DFT results

compound	space group	system	functional	remark	result
Ge2Si2C	Cm, no. 8	-	r²SCAN	-	density of states within about 0.2 eV of the Fermi level 0.030 states/eV per atom
In4Cu2Au	-	(100)-cut slab, slab thickness of about 11 Å, indexed in the ordered cell, In atoms nearest the surface replaced with Cd	r²SCAN	-	density of states within about 0.2 eV of the Fermi level 0.395 states/eV per atom
Zr2BTe	P63/mmc	(11-20) surface, 9.0 Å film	BEEF-vdW	-	density of states within about 0.2 eV of the Fermi level 0.462 states/eV per atom
Ni2CuAl4	R-3m	-	PBEsol	-	density of states within about 0.2 eV of the Fermi level 0.348 states/eV per atom; shear modulus (Hill average) 59.48 GPa; Young's modulus (Hill average) 156.0 GPa; elastic constant C11 239.7 GPa; elastic constant C12 112.3 GPa; elastic constant C13 74.76 GPa
Pd2Cr3(110) surface	I4/mmm, no. 139	3.9 Å thick film	PBEsol	-	density of states within about 0.2 eV of the Fermi level 1.148 states/eV per atom
VTiC2(11-20) surface	P63/mmc, no. 194	6.0 Å thick film	HSE06	doubtful: the cells may be in different spin or electronic states, so their differences needn't come from the stated change	density of states within about 0.2 eV of the Fermi level 0.406 states/eV per atom
VWZr2C4(11-20) surface	R3m, no. 160	4.7 Å thick film	r²SCAN+SOC	-	density of states within about 0.2 eV of the Fermi level 0.408 states/eV per atom
Pt2La3Si4(001) surface	C2/m, no. 12	8.3 Å thick film	OFR2	-	density of states within about 0.2 eV of the Fermi level 0.836 states/eV per atom
Rh2MnZr(110) surface	Fm-3m, no. 225	4.4 Å thick film	HSE06	-	density of states within about 0.2 eV of the Fermi level 0.354 states/eV per atom; spin polarisation near the Fermi level -2.75 %; largest spin moment on one atom 4.393 μB
Zr2Hf3S6Te4	Cm, no. 8	2D slab, N = 2 layers	BEEF-vdW	-	density of states within about 0.2 eV of the Fermi level 0.158 states/eV per atom
LaMg4Ba3(110) surface	P4/mmm, no. 123	5.9 Å thick film	HSE06	-	density of states within about 0.2 eV of the Fermi level 1.046 states/eV per atom
NiLaSiN(100) surface	P4/nmm, no. 129	9.5 Å thick film	optB86b-vdW	-	density of states within about 0.2 eV of the Fermi level 0.533 states/eV per atom
Sn4CuAu2(001) surface	C2/m, no. 12	5.9 Å thick film	rev-vdW-DF2	-	density of states within about 0.2 eV of the Fermi level 0.387 states/eV per atom
Ag2RhMg3(101) surface	P4/mmm, no. 123	9.1 Å thick film	PBEsol	-	density of states within about 0.2 eV of the Fermi level 0.373 states/eV per atom
InPd2Pu2(100) surface	P4/mbm, no. 127	7.4 Å thick film	LDA	not the ground state	density of states within about 0.2 eV of the Fermi level 3.903 states/eV per atom; spin polarisation near the Fermi level 81.41 %; largest spin moment on one atom 5.063 μB
Ti3InN	C2/m	-	r²SCAN+SOC	-	density of states within about 0.2 eV of the Fermi level 0.617 states/eV per atom